Simulation summary

| Crystal | Symmetry | Functional | Result |
|---|---|---|---|
| Ca$_{3}$Co$_{4}$Si$_{4}$ | I$\bar{4}$3m, no. 217 | r²SCAN | wavelength (dip in reflectance) 430 nm; reflectance (dip in reflectance) 38 % |
| MnPt$_{6}$Cu | Fm$\bar{3}$m, no. 225 | r²SCAN | wavelength (dip in reflectance) 600 nm; reflectance (dip in reflectance) 64 % |
| Zr$_{3}$Ti$_{2}$Co$_{4}$ | C2/m, no. 12 | r²SCAN | energy of formation -0.16 eV per atom |
| C$_{8}$H$_{12}$Ag$_{2}$FeN$_{4}$O$_{2}$S$_{2}$ | P2$_{1}$/c, no. 14 | r2SCAN+rVV10 | electron mass within layers 0.89 m_e; electron density of states mass 0.69 m_e; effective density of conduction states at 300 K 1.4e+19 per cm³; distance to the next conduction band 0.21 eV; hole mass 15 m_e; hole mass within layers 12 m_e |
| Sr2GdNbO6 | P21/c | r²SCAN | site moments (Gd) 6.84 μB |
| Hf$_{2}$TiNi$_{2}$Pd$_{2}$As$_{4}$ | Pm, no. 6 | r²SCAN | mean Bader charge (Hf) 1.69 e; mean Bader charge (Ti) 1.45 e; mean Bader charge (Ni) -0.16 e; mean Bader charge (Pd) -0.48 e; mean Bader charge (As) -0.89 e |
| LaAgAl2Si | Imm2 | r²SCAN | states at the Fermi level per eV per atom of its element (La 5d) 0.42; states at the Fermi level per eV per atom of its element (La 4f) 0.14; states at the Fermi level per eV per atom of its element (Ag 4d) 0.053; states at the Fermi level per eV per atom of its element (Al 3p) 0.15; states at the Fermi level per eV per atom of its element (Si 3p) 0.17 |
| Ta$_{2}$MoFe | Fm$\bar{3}$m, no. 225 | r²SCAN | shear modulus 108 GPa; Young's modulus 278 GPa; Poisson ratio 0.29; density 13.8 g/cm³; hydrostatic bulk modulus 220 GPa; universal anisotropy index 0.24 |
| Sr4Ag2O | I4/mmm | r²SCAN | bulk modulus 35 GPa |
| C8H8FNO | Cc | r2SCAN+SOC | valence spin splitting 0.00 meV; conduction spin splitting 0.00 meV |
| AlGeSe | R$\bar{3}$m, no. 166 | r2SCAN+SOC | r2SCAN gap with the coupling 1.02 eV |
| BiCdIrO$_{6}$ | P$\bar{3}$1c, no. 163 | r²SCAN | mean Bader basin volume (Bi) 14.7 Å³; mean Bader basin volume (Cd) 14.8 Å³; mean Bader basin volume (Ir) 10.8 Å³; mean Bader basin volume (O) 13.1 Å³ |
| Ta2PtSe4S2 | C2/m | r2SCAN+rVV10 | nearest neighbours (Pt–S) 2.33 Å; nearest neighbours (Pt–Se) 2.46 Å; nearest neighbours (Ta–S) 2.48 Å; nearest neighbours (Ta–Se) 2.61 Å |
| AgCrF4 | Cmmm | r2SCAN+U | hole mass (along a) 1.3 m_e; hole mass (along c) 4.2 m_e |
| AgCdInS$_{3}$ | Cm, no. 8 | r2SCAN+rVV10 | mean electron mass 0.14 electron masses |
| orthorhombic PbBr$_{2}$ | - | r2SCAN+rVV10 | field gradient Vzz (Pb) 4.72 ×10²¹ V/m²; field gradient's asymmetry (Pb) 0.80 |